Crystal  Functional  Remark  Adatom migration barrier for hopping in the most favourable direction [eV]
a single Au adatom on Ta(110) under 1.5% of biaxial tension  r²SCAN+rVV10  not checked against measurements  0.414